Calculated properties

## SrPdZnAsSb [P4/nmm]
r²SCAN results
average DOS within approximately ±0.2 eV of the Fermi level: 0.492 states/eV per atom

## Cu3CS4 [I-42m, no. 121]
r2SCAN+D3(BJ)-ATM results
remark: doubtful: the average over energy may be far from the value at the Fermi level itself, and can even change the other way
average DOS within approximately ±0.2 eV of the Fermi level: 0.621 states/eV per atom